DFT results

[RPBE-D3//r2SCAN+rVV10] HBr adsorbed on hydroxylated monoclinic HfO2(001), with 7.6 bridging OH per nm², coverage 0.95 per nm², intact (remark: not checked against measurements; at best metastable, as a reacted form is lower in r2SCAN+rVV10): E_slab+ads − E_slab − E_ads,free = -0.39 eV
[HSE06-D3//r2SCAN+rVV10] GeH4 adsorbed on a free monolayer of WSe2, coverage 0.66 per nm², intact (remark: not checked against measurements): E_slab+ads − E_slab − E_ads,free = -0.34 eV
[optB88-vdW//rev-vdW-DF2] Ru(acac)3 adsorbed on Ru/Si-terminated CsCl-type RuSi(110), acac: acetylacetonate (remark: the same calculation in rev-vdW-DF2 missed its lab check): chemisorption or physisorption energy (negative if bound) = -1.32 eV, ΔE_form (ref. Ru(s), CH₄(g), H₂O(g), H₂(g)) = 15.10 eV
[rev-vdW-DF2] adsorbed [Co(acac)2] on the (0001) surface of cobalt, acac: acetylacetonate (remark: this method missed its lab check): chemisorption or physisorption energy (negative if bound) = -2.58 eV, ΔE_form (ref. Co(s), CH₄(g), H₂O(g), H₂(g)) = 8.81 eV
[r2SCAN+rVV10] SiMe3(OMe) adsorbed on W(110), with half a layer of O in threefold hollows (2×1), molecular adsorbate, areal density 0.88 nm⁻² (remark: not checked against measurements; at best metastable, as a reacted form is lower in r2SCAN+rVV10): E_slab+ads − E_slab − E_ads,free = -0.85 eV
[optB88-vdW//rev-vdW-DF2] Ni(iPr-amd)2 adsorbed on Al/Ni-terminated NiAl(110) precovered with 0.6 iPr-amd per nm², 1.64 nm² cell, iPr-amd: N,N'-diisopropylacetamidinate (remark: the same calculation in rev-vdW-DF2 missed its lab check on clean surfaces): chemisorption or physisorption energy (negative if bound) = -1.50 eV
[rev-vdW-DF2] H₂S on unpassivated CoSi₂(111), Si-Co-Si trilayer-terminated, molecular adsorbate, areal density 0.91 nm⁻² (remark: not checked against measurements; at best metastable, as a reacted form is lower in r2SCAN+rVV10): E_slab+ads − E_slab − E_ads,free = -0.67 eV
[ωB97M-V//r2SCAN+rVV10] NF₃ on amorphous Si₃N₄ (4.3 NH₂ and 4.3 NH per nm²), molecular adsorbate, areal density 0.86 nm⁻² (remark: not checked against measurements; one small patch, and a learned potential made the glass; the surface is metastable, as it has a lower form; at best metastable, as a reacted form is lower in r2SCAN+rVV10): E_slab+ads − E_slab − E_ads,free = -0.28 eV
[rev-vdW-DF2] CH₃Cl adsorbed on the Si-terminated Mo₅Si₃(110) surface (remark: this method missed its lab check): chemisorption or physisorption energy (negative if bound) = -0.45 eV, ΔE_form with CH₄, HCl and H₂ gases as the energy reference = 0.40 eV
[RPBE//rev-vdW-DF2] N-precovered Rh(111) (6.0 N per nm²) with adsorbed N₂, A = 1.01 nm² (remark: the same calculation in rev-vdW-DF2 missed its lab check on clean surfaces; the layer has a lower arrangement that the search missed): chemisorption or physisorption energy (negative if bound) = -0.08 eV, change in E_ads with respect to the pristine surface (positive = less strongly bound) = 0.13 eV
[rev-vdW-DF2//r2SCAN+rVV10] NO adsorbed on bare anatase TiO2(101), coverage 0.86 per nm², intact (remark: not checked against measurements): E_slab+ads − E_slab − E_ads,free = -0.39 eV
[rev-vdW-DF2] aniline inhibitor adsorbed on uncovered Cu(100), molecular adsorbate, areal density 0.99 nm⁻² (remark: the same calculation in r2SCAN+rVV10 missed its lab check): E_slab+ads − E_slab − E_ads,free = -1.03 eV
[HSE06-D3//r2SCAN+rVV10] Nb(NtBu)(NEt2)3 adsorbed on hydroxylated α-Al2O3(0001), with 15.3 bridging OH per nm², coverage 0.73 per nm², intact (remark: not checked against measurements): E_slab+ads − E_slab − E_ads,free = -1.37 eV
[r2SCAN+rVV10] adsorbed HBr on hydroxylated hexagonal-phase La₂O₃(0001) with a hydroxyl density of 10.0 OH nm⁻², molecular adsorbate, areal density 0.83 nm⁻² (remark: not checked against measurements; one of several forms of this termination; the surface is metastable, as it has a lower form; at best metastable, as a reacted form is lower in r2SCAN+rVV10): E_slab+ads − E_slab − E_ads,free = -0.34 eV
[rev-vdW-DF2//r2SCAN+rVV10] GaMe3 adsorbed on α-cristobalite SiO2(101) with 4.9 single silanols per nm², molecular adsorbate, areal density 0.61 nm⁻² (remark: the same calculation in r2SCAN+rVV10 missed its lab check): E_slab+ads − E_slab − E_ads,free = -0.64 eV
[HSE06-D3//r2SCAN+rVV10] SiH₄/fluorinated rutile-GeO₂(110) (F_t 5.6 nm⁻², F_br 5.6 nm⁻²), molecular adsorbate, areal density 0.93 nm⁻² (remark: not checked against measurements; depends on the slab's thickness): E_slab+ads − E_slab − E_ads,free = -0.23 eV
[RPBE//rev-vdW-DF2] Sc(Me-amd)3 adsorbed on Al/Sc-terminated Al3Sc(111), Me-amd: N,N'-dimethylacetamidinate (remark: the same calculation in rev-vdW-DF2 missed its lab check): chemisorption or physisorption energy (negative if bound) = 0.29 eV, ΔE_form (ref. Sc(s), CH₄(g), NH₃(g), H₂(g)) = 13.17 eV
[optB88-vdW//rev-vdW-DF2] CH3N(CH3)CHCH2 adsorbed on Ni/Si-terminated NiSi(010) (axes b < a < c) (remark: the same calculation in rev-vdW-DF2 missed its lab check): chemisorption or physisorption energy (negative if bound) = -2.03 eV, ΔE_form with CH₄, NH₃ and H₂ gases as the energy reference = 2.34 eV
[RPBE-D3//r2SCAN+rVV10] BuSH adsorbed on 4H-SiC(0001), with one OH on each top Si atom, molecular adsorbate, areal density 1.02 nm⁻² (remark: not checked against measurements; an idealized termination): E_slab+ads − E_slab − E_ads,free = -0.51 eV
[HSE06-D3//r2SCAN+rVV10] EtSH adsorbed on GaN(0001), with OH on three in four of the top Ga atoms and H2O on the rest, molecular adsorbate, areal density 0.95 nm⁻² (remark: not checked against measurements; the slab has an unscreened polarization field; the surface is metastable, as it has a lower form): E_slab+ads − E_slab − E_ads,free = -0.56 eV
[optB88-vdW//rev-vdW-DF2] ScI₃ on the Sc/Si-terminated ScSi(010) surface (c < a < b setting) (remark: the same calculation in rev-vdW-DF2 missed its lab check): chemisorption or physisorption energy (negative if bound) = -4.34 eV, formation energy relative to Sc(s), HI(g) and H₂(g) = -8.55 eV
[ωB97M-V//r2SCAN+rVV10] TaCl₅ on clean Ge(100)-p(2×2) with buckled dimers, molecular adsorbate, areal density 0.78 nm⁻² (remark: the same calculation in r2SCAN+rVV10 missed its lab check): E_slab+ads − E_slab − E_ads,free = -2.01 eV
[rev-vdW-DF2//r2SCAN+rVV10] O₃ adsorbate on a fluorinated m-ZrO₂(1̄11) slab, 18.0 F atoms/nm², molecular adsorbate, areal density 0.75 nm⁻² (remark: not checked against measurements; the surface is metastable, as it has a lower form): E_slab+ads − E_slab − E_ads,free = -0.33 eV
[rev-vdW-DF2//r2SCAN+rVV10] atomic Cl adsorbed on AlN(0001), with three F for every four top Al atoms, coverage of 1.00 × 10¹⁴ cm⁻² (remark: not checked against measurements; the slab has an unscreened polarization field; a bond of the surface opens): E_slab+ads − E_slab − E_ads,free = -1.60 eV, E_ads (vs. ½ Cl₂) = -0.19 eV